Relaxed structures from a DFT study of W substituting for Si at the coincidence interface of Si-terminated CoSi2(111) with two sheets of graphene

They can include metastable forms and reference structures, such as a clean host or a free molecule. Learned potentials proposed many of the starting structures, and made any amorphous part.

A periodic cell (Co32Si63W), relaxed in r2SCAN+rVV10:
96
Lattice="10.6141 0 0 0 10.6141 0 0 0 10.6141" pbc="T T T"
Si 1.323 1.326 1.326
Si 3.942 1.327 1.327
W 6.63 1.329 1.326
Si 9.318 1.326 1.325
Si 1.323 3.987 1.326
Si 3.964 3.991 1.328
Si 6.631 4.017 1.328
Si 9.296 3.992 1.319
Si 1.325 6.63 1.323
Si 3.971 6.636 1.328
Si 6.63 6.631 1.322
Si 9.289 6.636 1.327
Si 1.323 9.283 1.326
Si 3.966 9.273 1.319
Si 6.63 9.255 1.327
Si 9.298 9.273 1.327
Co 0.001 2.655 2.652
Co 5.29 2.666 2.664
Co 2.641 5.315 2.655
Co 7.959 5.315 2.654
Co 0.006 7.952 2.655
Co 5.303 7.955 2.654
Co 2.643 10.612 2.654
Co 7.968 10.604 2.663
Si 1.322 1.329 3.985
Si 3.965 1.327 3.99
Si 6.628 1.327 4.015
Si 9.296 1.323 3.989
Si 1.325 3.978 3.978
Si 3.96 3.999 3.997
Si 6.627 3.992 3.99
Si 9.279 3.978 3.976
Si 1.322 6.636 3.988
Si 3.976 6.63 3.978
Si 6.63 6.636 3.987
Si 9.286 6.634 3.979
Si 1.322 9.284 3.978
Si 3.979 9.293 3.977
Si 6.634 9.273 3.99
Si 9.298 9.273 3.996
Co 2.641 2.654 5.313
Co 7.957 2.656 5.311
Co 5.301 5.316 5.313
Co 10.61 5.305 5.305
Co 2.651 7.962 5.305
Co 7.959 7.953 5.314
Co 0.003 10.611 5.311
Co 5.301 10.613 5.312
Si 1.324 1.32 6.629
Si 3.97 1.33 6.635
Si 6.633 1.324 6.63
Si 9.288 1.329 6.633
Si 1.323 3.988 6.634
Si 3.977 3.978 6.627
Si 6.629 3.988 6.634
Si 9.285 3.978 6.633
Si 1.324 6.633 6.631
Si 3.969 6.635 6.635
Si 6.631 6.631 6.632
Si 9.291 6.636 6.633
Si 1.323 9.284 6.634
Si 3.978 9.284 6.633
Si 6.629 9.283 6.634
Si 9.286 9.284 6.628
Co 0.006 2.654 7.95
Co 5.303 2.655 7.953
Co 2.651 5.304 7.96
Co 7.96 5.315 7.951
Co 5.301 7.952 7.952
Co 10.61 7.962 7.961
Co 2.643 10.611 7.952
Co 7.96 10.611 7.952
Si 1.323 1.329 9.281
Si 3.967 1.321 9.272
Si 6.631 1.327 9.252
Si 9.297 1.327 9.271
Si 1.321 3.979 9.284
Si 3.98 3.977 9.291
Si 6.636 3.99 9.271
Si 9.3 3.998 9.27
Si 1.324 6.635 9.28
Si 3.977 6.633 9.284
Si 6.63 6.636 9.282
Si 9.285 6.629 9.283
Si 1.328 9.283 9.284
Si 3.962 9.274 9.273
Si 6.628 9.274 9.272
Si 9.28 9.293 9.292
Co 2.644 2.655 10.611
Co 7.97 2.665 10.6
Co 0.004 5.315 10.61
Co 5.301 5.311 10.611
Co 2.643 7.952 10.611
Co 7.959 7.954 10.611
Co 0.005 10.612 10.61
Co 5.294 10.603 10.602

A periodic cell (C84Co36Si71W), relaxed in r2SCAN+rVV10 with the first 69 atoms held:
192
Lattice="5.6295 9.7506 0 -11.259 0 0 0 0 20.6422" pbc="T T T"
C -9.938 0.454 15.361
C -2.432 0.453 15.366
C -4.844 0.918 15.366
C -1.091 0.918 15.361
C -7.257 1.382 15.364
C -3.504 1.382 15.369
C -9.669 1.847 15.358
C -5.916 1.847 15.364
C -8.33 2.31 15.364
C -0.823 2.311 15.358
C -3.235 2.775 15.366
C 0.517 2.775 15.361
C -5.648 3.239 15.358
C -1.894 3.239 15.364
C -8.061 3.704 15.366
C -4.308 3.704 15.361
C -6.72 4.168 15.361
C 0.786 4.169 15.366
C -1.627 4.632 15.364
C 2.126 4.632 15.369
C -4.04 5.097 15.358
C -0.287 5.098 15.364
C -6.452 5.561 15.358
C -2.7 5.56 15.364
C -5.112 6.025 15.361
C 2.394 6.025 15.366
C -0.019 6.489 15.358
C 3.735 6.489 15.364
C -2.432 6.954 15.366
C 1.321 6.954 15.361
C -4.844 7.419 15.366
C -1.091 7.419 15.361
C -3.504 7.883 15.369
C 4.002 7.883 15.364
C -5.916 8.348 15.364
C 1.59 8.347 15.358
C -0.823 8.812 15.358
C 2.929 8.811 15.364
C -3.236 9.276 15.366
C 0.517 9.275 15.361
C -1.895 9.74 15.364
C 5.611 9.74 15.358
Si -9.134 0.296 18.769
Si -5.378 0.299 18.769
Si -1.629 0.3 18.769
Si -3.504 3.547 18.769
Si 0.252 3.55 18.769
Si -7.258 3.551 18.769
Si -5.378 6.8 18.769
Si -1.629 6.801 18.769
Si 2.125 6.797 18.769
Co -9.133 2.464 19.424
Co -5.382 2.466 19.424
Co -1.626 2.467 19.424
Co -7.255 5.717 19.424
Co -3.503 5.714 19.424
Co 0.248 5.716 19.424
Co -5.382 8.966 19.424
Co -1.626 8.968 19.424
Co 2.126 8.964 19.424
Si -7.257 1.382 20.189
Si -3.504 1.382 20.186
Si 0.249 1.382 20.189
Si -5.38 4.632 20.189
Si -1.627 4.632 20.189
Si 2.126 4.632 20.186
Si -3.504 7.883 20.186
Si 0.249 7.883 20.189
Si 4.002 7.883 20.189
Si -9.139 2.466 1.066
Si -5.377 2.467 1.065
Si -1.627 2.465 1.073
Si -7.258 5.714 1.066
Si -3.504 5.711 1.066
Si 0.247 5.711 1.065
Si -5.384 8.967 1.066
Si -1.627 8.966 1.07
Si 2.129 8.967 1.066
Co -7.257 1.388 1.847
Co -3.504 1.382 1.845
Co 0.249 1.38 1.848
Co -5.384 4.634 1.843
Co -1.628 4.632 1.848
Co 2.128 4.633 1.841
Co -3.508 7.879 1.845
Co 0.254 7.879 1.847
Co 4.003 7.876 1.843
Si -9.128 0.295 2.578
Si -5.386 0.296 2.577
Si -1.629 0.289 2.602
Si -7.258 3.545 2.586
Si -3.512 3.55 2.602
Si 0.254 3.551 2.601
Si -5.377 6.799 2.587
Si -1.627 6.805 2.578
Si 2.123 6.8 2.587
Si -7.265 1.372 4.15
Si -3.524 1.366 4.134
Si 0.253 1.366 4.137
Si -5.396 4.628 4.144
Si -1.636 4.637 4.137
Si 2.123 4.627 4.143
Si -3.513 7.873 4.148
Si 0.24 7.872 4.15
Si 3.994 7.865 4.144
Co -9.14 0.288 4.881
Co -5.389 0.288 4.88
Co -1.636 0.281 4.916
Co -7.266 3.539 4.888
Co -3.52 3.543 4.916
Co 0.246 3.543 4.916
Co -5.388 6.79 4.888
Co -1.637 6.791 4.881
Co 2.117 6.79 4.888
Si -9.131 2.456 5.668
Si -5.4 2.455 5.668
W -1.637 2.455 5.738
Si -7.265 5.707 5.662
Si -3.517 5.715 5.668
Si 0.246 5.715 5.668
Si -5.382 8.948 5.668
Si 2.111 8.947 5.668
Si -1.635 8.957 5.661
Si -9.151 0.293 7.183
Si -5.38 0.295 7.182
Si -1.637 0.251 7.248
Si -7.266 3.539 7.193
Si -3.543 3.557 7.249
Si 0.271 3.556 7.247
Si -5.39 6.788 7.193
Si -1.635 6.777 7.184
Si 2.118 6.788 7.194
Co -7.266 5.704 7.944
Co -1.635 8.954 7.946
Co -9.132 2.452 7.957
Co -5.4 2.453 7.957
Co -3.517 5.715 7.958
Co 0.244 5.714 7.958
Co -5.383 8.946 7.958
Co 2.109 8.946 7.958
Co -1.636 2.454 8.052
Si -7.266 1.36 8.611
Si -3.533 1.359 8.643
Si 0.26 1.358 8.644
Si -5.397 4.625 8.615
Si 2.124 4.625 8.613
Si -3.504 7.877 8.603
Si 0.231 7.875 8.604
Si 3.991 7.863 8.621
Si -1.637 4.644 8.651
C -6.219 0.412 12.009
C -2.466 0.413 12.018
C -8.633 0.877 12.01
C -4.879 0.876 12.014
C -7.292 1.341 12.005
C 0.214 1.341 12.024
C -9.704 1.806 12.019
C -2.198 1.806 12.023
C -4.611 2.27 12.018
C -0.858 2.27 12.027
C -7.023 2.735 12.01
C -3.271 2.734 12.02
C -5.683 3.198 12.018
C 1.823 3.198 12.016
C -8.096 3.663 12.012
C -0.589 3.662 12.019
C -3.003 4.127 12.018
C 0.75 4.127 12.016
C -5.415 4.591 12.018
C -1.662 4.591 12.014
C -7.828 5.056 12.013
C -4.074 5.056 12.019
C -6.488 5.52 12.016
C 1.018 5.52 12.015
C -1.393 5.985 12.014
C 2.359 5.984 12.012
C -3.806 6.448 12.014
C -0.054 6.448 12.017
C -6.219 6.912 12.01
C -2.466 6.913 12.013
C -4.879 7.377 12.012
C 2.626 7.377 12.01
C 0.215 7.841 12.016
C 3.967 7.841 12.006
C -2.198 8.306 12.013
C 1.555 8.306 12.016
C -4.611 8.77 12.014
C -0.858 8.77 12.015
C -3.271 9.234 12.012
C 4.236 9.235 12.014
C 1.824 9.698 12.016
C 5.576 9.698 12.02

A periodic cell (C84Co36Si71W), relaxed in r2SCAN+rVV10 with the first 69 atoms held:
192
Lattice="5.6295 9.7506 0 -11.259 0 0 0 0 20.6422" pbc="T T T"
C -9.938 0.454 15.361
C -2.432 0.453 15.366
C -4.844 0.918 15.366
C -1.091 0.918 15.361
C -7.257 1.382 15.364
C -3.504 1.382 15.369
C -9.669 1.847 15.358
C -5.916 1.847 15.364
C -8.33 2.31 15.364
C -0.823 2.311 15.358
C -3.235 2.775 15.366
C 0.517 2.775 15.361
C -5.648 3.239 15.358
C -1.894 3.239 15.364
C -8.061 3.704 15.366
C -4.308 3.704 15.361
C -6.72 4.168 15.361
C 0.786 4.169 15.366
C -1.627 4.632 15.364
C 2.126 4.632 15.369
C -4.04 5.097 15.358
C -0.287 5.098 15.364
C -6.452 5.561 15.358
C -2.7 5.56 15.364
C -5.112 6.025 15.361
C 2.394 6.025 15.366
C -0.019 6.489 15.358
C 3.735 6.489 15.364
C -2.432 6.954 15.366
C 1.321 6.954 15.361
C -4.844 7.419 15.366
C -1.091 7.419 15.361
C -3.504 7.883 15.369
C 4.002 7.883 15.364
C -5.916 8.348 15.364
C 1.59 8.347 15.358
C -0.823 8.812 15.358
C 2.929 8.811 15.364
C -3.236 9.276 15.366
C 0.517 9.275 15.361
C -1.895 9.74 15.364
C 5.611 9.74 15.358
Si -9.134 0.296 18.769
Si -5.378 0.299 18.769
Si -1.629 0.3 18.769
Si -3.504 3.547 18.769
Si 0.252 3.55 18.769
Si -7.258 3.551 18.769
Si -5.378 6.8 18.769
Si -1.629 6.801 18.769
Si 2.125 6.797 18.769
Co -9.133 2.464 19.424
Co -5.382 2.466 19.424
Co -1.626 2.467 19.424
Co -7.255 5.717 19.424
Co -3.503 5.714 19.424
Co 0.248 5.716 19.424
Co -5.382 8.966 19.424
Co -1.626 8.968 19.424
Co 2.126 8.964 19.424
Si -7.257 1.382 20.189
Si -3.504 1.382 20.186
Si 0.249 1.382 20.189
Si -5.38 4.632 20.189
Si -1.627 4.632 20.189
Si 2.126 4.632 20.186
Si -3.504 7.883 20.186
Si 0.249 7.883 20.189
Si 4.002 7.883 20.189
Si -9.134 2.466 1.068
Si -5.378 2.466 1.07
Si -1.631 2.466 1.071
Si -7.256 5.714 1.067
Si -3.505 5.711 1.071
Si 0.245 5.713 1.068
Si -5.383 8.964 1.068
Si -1.627 8.964 1.068
Si 2.125 8.966 1.067
Co -7.256 1.382 1.842
Co -3.504 1.382 1.84
Co 0.248 1.382 1.842
Co -5.38 4.63 1.843
Co -1.63 4.63 1.844
Co 2.125 4.631 1.841
Co -3.505 7.88 1.84
Co 0.248 7.881 1.843
Co 4.002 7.881 1.844
Si -9.134 0.298 2.574
Si -5.381 0.298 2.579
Si -1.628 0.299 2.58
Si -7.257 3.547 2.579
Si -3.506 3.545 2.618
Si 0.248 3.547 2.58
Si -5.38 6.797 2.58
Si -1.63 6.797 2.581
Si 2.125 6.797 2.573
Si -7.266 1.374 4.142
Si -3.512 1.38 4.137
Si 0.24 1.372 4.142
Si -5.383 4.62 4.139
Si -1.642 4.62 4.14
Si 2.116 4.622 4.144
Si -3.513 7.874 4.141
Si 0.239 7.874 4.146
Si 3.994 7.874 4.145
Co -9.142 0.29 4.873
Co -5.389 0.293 4.881
Co -1.637 0.292 4.882
Co -7.264 3.539 4.881
Co -3.512 3.54 4.945
Co 0.238 3.539 4.882
Co -5.387 6.789 4.883
Co -1.639 6.788 4.883
Co 2.116 6.789 4.871
Si -1.624 2.449 5.668
Si -9.142 2.457 5.651
Si -5.4 2.451 5.666
Si -7.263 5.706 5.662
Si -3.512 5.721 5.67
Si 0.238 5.705 5.664
Si -5.389 8.958 5.653
Si -1.635 8.957 5.652
Si 2.116 8.96 5.662
Si -9.142 0.29 7.167
Si -5.394 0.282 7.18
Si -1.632 0.28 7.181
Si -7.274 3.539 7.18
Si 0.248 3.539 7.181
Si -5.394 6.798 7.182
Si -1.633 6.797 7.182
Si 2.117 6.789 7.165
W -3.511 3.541 7.332
Co -9.143 2.459 7.946
Co -7.281 5.714 7.949
Co 2.116 8.938 7.949
Co -5.394 8.954 7.949
Co -1.633 8.955 7.947
Co -5.434 2.43 7.972
Co -1.591 2.428 7.976
Co 0.254 5.714 7.95
Co -3.514 5.76 7.979
Si -7.323 1.339 8.631
Si -3.514 1.292 8.625
Si 0.3 1.339 8.627
Si 2.117 4.613 8.59
Si -5.46 4.663 8.629
Si -1.566 4.664 8.638
Si -3.512 7.944 8.626
Si 0.231 7.879 8.591
Si 4 7.877 8.599
C -6.22 0.439 11.995
C -2.467 0.439 11.996
C -8.634 0.904 11.999
C -4.88 0.903 11.993
C -7.292 1.368 11.991
C 0.214 1.368 12.004
C -9.705 1.833 12.004
C -2.199 1.833 11.994
C -4.612 2.296 11.99
C -0.859 2.297 11.998
C -7.024 2.762 11.991
C -3.272 2.761 11.988
C -5.684 3.225 11.992
C 1.823 3.225 11.998
C -8.096 3.69 11.994
C -0.59 3.689 11.99
C -3.004 4.154 11.986
C 0.75 4.154 11.993
C -5.416 4.619 11.993
C -1.663 4.618 11.983
C -7.828 5.083 11.996
C -4.075 5.083 11.993
C -6.489 5.548 11.998
C 1.017 5.547 11.994
C -1.394 6.012 11.992
C 2.358 6.011 11.993
C -3.807 6.475 11.997
C -0.054 6.475 11.998
C -6.22 6.939 11.995
C -2.467 6.94 11.997
C -4.88 7.404 11.999
C 2.626 7.404 11.992
C 0.214 7.869 12
C 3.967 7.868 11.991
C -2.199 8.334 12.002
C 1.554 8.333 11.999
C -4.612 8.797 12.004
C -0.859 8.797 12.003
C -3.272 9.261 12.002
C 4.236 9.262 11.997
C 1.823 9.725 11.998
C 5.575 9.725 12.005

A periodic cell (C84Co36Si71W), relaxed in r2SCAN+rVV10 with the first 69 atoms held:
192
Lattice="5.6295 9.7506 0 -11.259 0 0 0 0 20.6422" pbc="T T T"
C -9.938 0.454 15.361
C -2.432 0.453 15.366
C -4.844 0.918 15.366
C -1.091 0.918 15.361
C -7.257 1.382 15.364
C -3.504 1.382 15.369
C -9.669 1.847 15.358
C -5.916 1.847 15.364
C -8.33 2.31 15.364
C -0.823 2.311 15.358
C -3.235 2.775 15.366
C 0.517 2.775 15.361
C -5.648 3.239 15.358
C -1.894 3.239 15.364
C -8.061 3.704 15.366
C -4.308 3.704 15.361
C -6.72 4.168 15.361
C 0.786 4.169 15.366
C -1.627 4.632 15.364
C 2.126 4.632 15.369
C -4.04 5.097 15.358
C -0.287 5.098 15.364
C -6.452 5.561 15.358
C -2.7 5.56 15.364
C -5.112 6.025 15.361
C 2.394 6.025 15.366
C -0.019 6.489 15.358
C 3.735 6.489 15.364
C -2.432 6.954 15.366
C 1.321 6.954 15.361
C -4.844 7.419 15.366
C -1.091 7.419 15.361
C -3.504 7.883 15.369
C 4.002 7.883 15.364
C -5.916 8.348 15.364
C 1.59 8.347 15.358
C -0.823 8.812 15.358
C 2.929 8.811 15.364
C -3.236 9.276 15.366
C 0.517 9.275 15.361
C -1.895 9.74 15.364
C 5.611 9.74 15.358
Si -9.134 0.296 18.769
Si -5.378 0.299 18.769
Si -1.629 0.3 18.769
Si -3.504 3.547 18.769
Si 0.252 3.55 18.769
Si -7.258 3.551 18.769
Si -5.378 6.8 18.769
Si -1.629 6.801 18.769
Si 2.125 6.797 18.769
Co -9.133 2.464 19.424
Co -5.382 2.466 19.424
Co -1.626 2.467 19.424
Co -7.255 5.717 19.424
Co -3.503 5.714 19.424
Co 0.248 5.716 19.424
Co -5.382 8.966 19.424
Co -1.626 8.968 19.424
Co 2.126 8.964 19.424
Si -7.257 1.382 20.189
Si -3.504 1.382 20.186
Si 0.249 1.382 20.189
Si -5.38 4.632 20.189
Si -1.627 4.632 20.189
Si 2.126 4.632 20.186
Si -3.504 7.883 20.186
Si 0.249 7.883 20.189
Si 4.002 7.883 20.189
Si -9.131 2.464 1.067
Si -5.383 2.465 1.067
Si -1.627 2.463 1.063
Si -7.257 5.707 1.067
Si -3.506 5.716 1.063
Si 0.251 5.718 1.063
Si -5.374 8.97 1.067
Si -1.627 8.97 1.067
Si 2.119 8.97 1.068
Co -1.627 4.632 1.834
Co 4.002 7.882 1.823
Co -7.256 1.383 1.857
Co -3.507 1.386 1.853
Co 0.252 1.386 1.856
Co -5.378 4.628 1.856
Co 2.122 4.628 1.854
Co -3.498 7.882 1.853
Co 0.243 7.882 1.856
Si -9.129 0.3 2.598
Si -5.385 0.301 2.597
Si -1.628 0.291 2.568
Si -7.258 3.544 2.597
Si -3.519 3.539 2.615
Si 0.262 3.54 2.616
Si -5.386 6.802 2.569
Si -1.628 6.814 2.616
Si 2.132 6.802 2.568
Si -1.632 4.627 4.024
Si -3.532 1.383 4.145
Si 0.269 1.383 4.147
Si -5.392 4.603 4.147
Si 2.127 4.604 4.146
Si -3.492 7.894 4.146
Si 0.226 7.895 4.147
Si 3.998 7.877 4.116
Si -7.262 1.377 4.16
Co -9.134 0.295 4.918
Co -5.39 0.296 4.918
Co -1.632 0.268 4.867
Co -7.263 3.538 4.918
Co -3.492 3.552 4.944
Co 0.228 3.553 4.946
Co -5.407 6.806 4.867
Co -1.632 6.774 4.947
Co 2.142 6.807 4.865
Si -1.634 2.308 5.613
Si -3.642 5.784 5.614
Si 0.377 5.786 5.614
Si -9.136 2.457 5.701
Si -5.39 2.459 5.7
Si -7.262 5.711 5.656
Si -5.386 8.96 5.657
Si -1.632 8.964 5.701
Si 2.121 8.961 5.657
W -1.632 4.627 6.549
Si -9.128 0.299 7.226
Si -5.395 0.3 7.225
Si -1.632 0.292 7.198
Si -7.262 3.532 7.225
Si -5.387 6.795 7.198
Si 2.124 6.796 7.197
Si -3.636 3.472 7.341
Si 0.37 3.474 7.345
Si -1.632 6.937 7.345
Co -1.634 2.443 7.936
Co -7.262 5.719 7.93
Co -3.526 5.718 7.939
Co 0.262 5.721 7.94
Co -5.393 8.956 7.933
Co 2.128 8.956 7.932
Co -9.111 2.444 8.024
Co -5.414 2.444 8.023
Co -1.632 8.991 8.024
Si -3.497 1.317 8.628
Si 0.227 1.317 8.63
Si -5.432 4.668 8.63
Si 2.166 4.669 8.629
Si -3.569 7.894 8.629
Si 0.304 7.894 8.63
Si 3.995 7.876 8.587
Si -7.264 1.375 8.713
C -6.19 0.404 12.012
C -2.437 0.405 12.004
C -8.604 0.869 12.012
C -4.85 0.869 12.01
C -7.263 1.334 12.01
C 0.243 1.333 12.007
C -9.675 1.798 12.012
C -2.169 1.798 11.996
C -4.583 2.262 12.006
C -0.83 2.263 11.994
C -6.994 2.727 12.013
C -3.242 2.727 11.993
C -9.407 3.19 12.006
C -5.654 3.19 12.012
C -8.066 3.655 12.01
C -0.561 3.655 11.98
C -2.973 4.12 11.98
C 0.78 4.119 11.992
C -5.386 4.584 12.006
C -1.633 4.584 11.972
C -7.798 5.049 12.009
C -4.045 5.048 11.993
C -6.459 5.513 12.01
C 1.047 5.512 11.995
C -1.365 5.977 11.979
C 2.388 5.977 12.002
C -3.777 6.441 11.995
C -0.025 6.44 11.992
C -6.19 6.905 12.002
C -2.437 6.906 11.991
C -4.85 7.369 12.002
C 2.655 7.37 12.002
C 0.244 7.834 12.005
C 3.996 7.834 11.998
C -2.169 8.299 12.005
C 1.584 8.298 12.009
C -4.583 8.763 12.009
C -0.829 8.763 12.011
C -3.242 9.227 12.01
C 4.265 9.228 12.003
C -5.654 9.691 12.011
C 1.852 9.691 12.009

A periodic cell (C84Co36Si71W), relaxed in r2SCAN+rVV10 with the first 69 atoms held:
192
Lattice="5.6295 9.7506 0 -11.259 0 0 0 0 20.6422" pbc="T T T"
C -9.938 0.454 15.361
C -2.432 0.453 15.366
C -4.844 0.918 15.366
C -1.091 0.918 15.361
C -7.257 1.382 15.364
C -3.504 1.382 15.369
C -9.669 1.847 15.358
C -5.916 1.847 15.364
C -8.33 2.31 15.364
C -0.823 2.311 15.358
C -3.235 2.775 15.366
C 0.517 2.775 15.361
C -5.648 3.239 15.358
C -1.894 3.239 15.364
C -8.061 3.704 15.366
C -4.308 3.704 15.361
C -6.72 4.168 15.361
C 0.786 4.169 15.366
C -1.627 4.632 15.364
C 2.126 4.632 15.369
C -4.04 5.097 15.358
C -0.287 5.098 15.364
C -6.452 5.561 15.358
C -2.7 5.56 15.364
C -5.112 6.025 15.361
C 2.394 6.025 15.366
C -0.019 6.489 15.358
C 3.735 6.489 15.364
C -2.432 6.954 15.366
C 1.321 6.954 15.361
C -4.844 7.419 15.366
C -1.091 7.419 15.361
C -3.504 7.883 15.369
C 4.002 7.883 15.364
C -5.916 8.348 15.364
C 1.59 8.347 15.358
C -0.823 8.812 15.358
C 2.929 8.811 15.364
C -3.236 9.276 15.366
C 0.517 9.275 15.361
C -1.895 9.74 15.364
C 5.611 9.74 15.358
Si -9.134 0.296 18.769
Si -5.378 0.299 18.769
Si -1.629 0.3 18.769
Si -3.504 3.547 18.769
Si 0.252 3.55 18.769
Si -7.258 3.551 18.769
Si -5.378 6.8 18.769
Si -1.629 6.801 18.769
Si 2.125 6.797 18.769
Co -9.133 2.464 19.424
Co -5.382 2.466 19.424
Co -1.626 2.467 19.424
Co -7.255 5.717 19.424
Co -3.503 5.714 19.424
Co 0.248 5.716 19.424
Co -5.382 8.966 19.424
Co -1.626 8.968 19.424
Co 2.126 8.964 19.424
Si -7.257 1.382 20.189
Si -3.504 1.382 20.186
Si 0.249 1.382 20.189
Si -5.38 4.632 20.189
Si -1.627 4.632 20.189
Si 2.126 4.632 20.186
Si -3.504 7.883 20.186
Si 0.249 7.883 20.189
Si 4.002 7.883 20.189
Si -9.135 2.464 1.067
Si -5.38 2.463 1.063
Si -1.624 2.465 1.068
Si -7.259 5.717 1.063
Si -3.502 5.717 1.063
Si 0.249 5.707 1.068
Si -5.381 8.97 1.068
Si -1.634 8.97 1.068
Si 2.133 8.97 1.068
Co -5.38 4.632 1.835
Co 0.249 7.882 1.825
Co -7.26 1.387 1.856
Co -3.5 1.387 1.855
Co 0.25 1.383 1.858
Co -1.631 4.628 1.857
Co 2.128 4.628 1.855
Co -3.51 7.882 1.856
Co 4.008 7.882 1.856
Si -9.138 0.3 2.599
Si -5.38 0.291 2.57
Si -1.623 0.3 2.6
Si -7.272 3.54 2.617
Si -3.491 3.54 2.618
Si 0.248 3.544 2.599
Si -5.381 6.813 2.619
Si -1.622 6.803 2.57
Si 2.119 6.802 2.571
Si -5.385 4.627 4.026
Si -7.285 1.383 4.148
Si -3.484 1.384 4.148
Si -1.627 4.604 4.148
Si 2.114 4.603 4.147
Si -3.527 7.895 4.148
Si 0.244 7.878 4.118
Si 4.015 7.893 4.149
Si 0.244 1.377 4.161
Co -9.143 0.296 4.92
Co -5.385 0.269 4.87
Co -1.628 0.295 4.92
Co 0.243 3.539 4.92
Co -7.246 3.553 4.948
Co -3.526 3.554 4.95
Co -1.611 6.808 4.869
Co 2.099 6.806 4.87
Co -5.385 6.774 4.951
Si -5.387 2.309 5.617
Si -7.395 5.784 5.619
Si -3.376 5.786 5.619
Si -9.143 2.459 5.702
Si -1.63 2.457 5.703
Si 0.244 5.711 5.659
Si -5.385 8.964 5.704
Si -1.632 8.961 5.66
Si 2.12 8.96 5.66
W -5.385 4.628 6.552
Si -9.147 0.301 7.228
Si -5.385 0.294 7.202
Si -1.622 0.299 7.229
Si 0.243 3.533 7.227
Si -1.631 6.795 7.202
Si 2.121 6.795 7.202
Si -7.389 3.473 7.345
Si -3.383 3.474 7.349
Si -5.385 6.938 7.349
Co -5.387 2.446 7.942
Co -7.277 5.718 7.945
Co -3.493 5.72 7.946
Co 0.244 5.72 7.934
Co -1.624 8.958 7.935
Co 2.113 8.956 7.935
Co -9.168 2.445 8.025
Co -1.605 2.443 8.026
Co -5.384 8.992 8.027
Si -7.25 1.318 8.639
Si -3.526 1.317 8.632
Si -1.587 4.669 8.641
Si 2.074 4.669 8.633
Si -3.448 7.895 8.633
Si 0.243 7.877 8.584
Si 3.937 7.895 8.641
Si 0.243 1.376 8.71
C -3.808 0.023 12.016
C -0.056 0.023 12.026
C -6.221 0.487 12.008
C -2.468 0.488 12.017
C -8.635 0.952 12.016
C -4.881 0.951 12.004
C -7.294 1.416 12.001
C 0.212 1.416 12.031
C -9.706 1.881 12.026
C -2.2 1.881 12.016
C -4.613 2.345 11.988
C -0.86 2.345 12.027
C -7.025 2.81 11.988
C -3.272 2.809 11.995
C -5.685 3.273 11.975
C 1.821 3.273 12.016
C -8.098 3.737 11.996
C -0.591 3.737 12.016
C -3.005 4.202 11.986
C 0.748 4.202 12.017
C -5.417 4.666 11.968
C -1.664 4.666 11.999
C -7.83 5.131 11.988
C -4.077 5.131 11.974
C -6.489 5.595 11.976
C 1.016 5.595 12.015
C -1.395 6.06 12.007
C 2.356 6.059 12.004
C -3.808 6.524 11.987
C -0.056 6.523 12.019
C -6.221 6.988 11.988
C -2.468 6.988 12.003
C -4.881 7.452 11.996
C 2.624 7.452 12.007
C 0.212 7.917 12.021
C 3.965 7.917 12
C -2.2 8.382 12.016
C 1.553 8.381 12.019
C -4.614 8.845 12.016
C -0.86 8.845 12.02
C -3.273 9.31 12.017
C 4.234 9.31 12.017
